formula & symmetry & theory & energy of formation [eV per atom] \\
\hline
GaO & I4/mmm & r²SCAN & -1.7 \\